Al2O3 on Al0.25Ga0.75N(0001), O atom (bonded to 1 H at 0.98 Å and 2 Al at 1.77 to 1.81 Å; bonded to the added H; 4.9 Å into the amorphous Al2O3 from the interface at the Ga face (0001) of Al0.25Ga0.75N) at interstitial H (charge +1; 4.9 Å into the amorphous Al2O3 from the interface at the N face (000-1) of Al0.25Ga0.75N) in a stack; PBEsol ΔSCF on HSE06 geometries (remark: atoms' shifts narrowly missed their lab check; one small model of the interface; the glass has partly ordered); ΔBE(O 1s) vs. the interior mean of defect-free amorphous Al$_2$O$_3$ 1.64 eV; O 1s binding energy shift due to initial-state effects, relative to the line averaged over the interior of the amorphous Al$_2$O$_3$ before the defect is introduced 1.07 eV; core-hole screening part of the oxygen 1s XPS peak shift from the mean position inside the defect-free amorphous Al$_2$O$_3$ layer 0.57 eV
clean (100) surface of silicon with p(2×2) ordering of buckled dimers, Cl atom (bonded to Si of the surface; one of 2 alike) of reacted MoCl5 (split into Cl3Mo (on Si) and 2 × Cl (on Si)), coverage 0.85 per nm²; HSE06 ΔSCF on r²SCAN+rVV10 geometries (remark: not checked against measurements; other products may be lower); Cl 2p3/2 binding energy minus that of Cl bonded to H in gaseous HCl -3.42 eV
decomposition of surface-bound CH$_3$NCH$_2$ to surface-bound CH$_3$NCH and hydrogen adatom on Ni(111); harmonic transition-state theory on rev-vdW-DF2 (remark: this method missed its lab check on barriers); base-10 logarithm of the forward reaction rate constant in s⁻¹ at 200 °C 11.9; base-10 logarithm of the forward reaction rate constant in s⁻¹ at 300 °C 12.1; base-10 logarithm of the forward reaction rate constant in s⁻¹ at 400 °C 12.3; log10 of the reverse reaction rate per site in s⁻¹ at unit coverages and 300 °C 7.0; log10 of the reactive sticking coefficient at 300 °C 0.0
MoC (P$\bar{6}$m2, #187), Au impurity, rich limits set by the pure elements or spontaneous vacancies, ignoring other compounds; PBEsol on r²SCAN geometries (remark: the same calculation in r2SCAN missed its lab check; this route is in doubt); activation energy for C-vacancy-mediated diffusion at equilibrium under Mo-rich conditions, referenced to the most stable site 7.11 eV; C-rich equilibrium activation enthalpy of diffusion via V_C, with its most stable site as the zero of energy 8.46 eV
bare (0001)-oriented cobalt surface, Cl atom (bonded to 3 Co of the surface) of the adsorbed product of the step MoO2Cl2 → MoO2Cl* + Cl*, coverage 1.19 per nm²; RPBE ΔSCF on r²SCAN+rVV10 geometries (remark: not checked against measurements; the product may have lower forms); Cl 2p3/2 binding energy shift relative to Cl bonded to Mo in gas-phase MoO$_2$Cl$_2$ (work function of the adsorbate-free surface added) -2.96 eV
amorphous Ga-Zn oxide (Ga:Zn = 1:2), Zn atom (neighbours O at 1.86, 1.90, 2.02 and 2.13 Å; nearest metal Zn at 2.91 Å), defect-free, quenched sample 3; r2SCAN meta-GGA (remark: not checked against measurements; a learned potential made the glass); Zn 1s binding energy shift without final-state effects, relative to the Zn average in the defect-free film -0.52 eV
B1 PbS, carbon interstitial defect, with the pure elements as reservoirs; r²SCAN+rVV10 with HSE06 band edges (remark: a lower state may be missing; not checked against measurements); defect formation energy at mid-gap 4.42 eV; q minimizing the formation energy E$_f$(q) at E$_F$ = E$_g$/2 above the VBM 0.00 e
OH-terminated m-HfO$_2$($\bar{1}$11) (terminal OH: 2.3 nm⁻², bridging OH: 2.3 nm⁻²), Br atom (in Br3Si; bonded to Si) of reacted SiBr4 (split into Br3Si (on Hf and O) and Br (on Hf)), coverage 0.76 per nm²; r²SCAN+rVV10 (remark: other products may be lower); r(Br-Si) 2.32 Å; height along the surface normal, measured from the adsorbate-free slab's topmost heavy atom 2.9 Å
chromium at the coincidence-lattice interface of rhodium (111) with the oxygen-terminated (0001) face of α-quartz SiO$_2$, substituting for Rh 1.4 Å from the interface plane, towards the SiO2, one solute atom per 0.81 nm², matched at 13:4 surface cells, rotated by 13.9°, SiO2 strained by -1.5% and -1.5%; r2SCAN meta-GGA (remark: not checked against measurements; an idealized interface, with no sites tried inside the SiO2); segregation energy relative to a substitutional site in bulk Rh (negative = favorable segregation) -2.22 eV
wurtzite GaN (P63mc), Sc on Ga's site next to a vacancy of N, charge -1, spin 1, about Cs symmetry, nucleus: Ga with 3 N at 1.99 to 2.01 Å, 2.89 Å from the atom with the most spin, mean of 2 alike; HSE06 hybrid DFT (remark: the ground state is unsure; the isotropic part lacks core polarization); ⁶⁹Ga principal hyperfine coupling constant (smallest in magnitude) 691 MHz; gallium-69 hyperfine parameter along the principal axis of second-strongest coupling 697 MHz; ⁶⁹Ga principal hyperfine coupling constant (largest in magnitude) 765 MHz
TiBr$_4$* → TiBr$_3$* + Br* step on Al-terminated Al$_3$Ti(110) at a CH$_3$CH(CH$_2$)CH$_3$ precoverage of 3.6 nm⁻², 1.4 nm² cell; harmonic transition-state theory on RPBE//rev-vdW-DF2 (remark: the program warned about an electronic state; an adsorbed state may be short-lived; the layer rearranges into a higher form than its reference, and a lower one may exist; may be too fast, as any rise to the separated fragments isn't counted; the reactant is unbound in this method, so this means little); base-10 logarithm of the forward reaction rate constant in s⁻¹ at 200 °C -21.2; base-10 logarithm of the forward reaction rate constant in s⁻¹ at 300 °C -15.5; base-10 logarithm of the forward reaction rate constant in s⁻¹ at 400 °C -11.5
single Ti adatom on bare C54-TiSi2(001); RPBE (remark: the same calculation in r2SCAN+rVV10 missed its lab check on metal adatoms; the adatom is only metastable, as it can enter the surface; a lower site may have been missed; the adatom is metastable, as it's lower once it enters or rearranges the surface; the thin slab distorts; the surface is metastable, as it has a lower form); E$_{ads}$ (vs. isolated atom, negative = bound) -3.837 eV